Computed values

formula; symmetry; system; theory; ne − no
ordered Li₂Se₀.₇₅S₀.₂₅; #221; -; GGA-PBEsol; 0.000
K₂MgZnF₆; #225; -; GGA-PBEsol; 0.000
Zn4Te3Se; P-43m; -; DFT-LDA; 0.000
RbKTe; F-43m; -; GGA-PBEsol; 0.000
cadmium telluride; -; P = 6 GPa; GGA-PBEsol; 0.000
CsRb3I4; Pm-3m; -; GGA-PBEsol; 0.000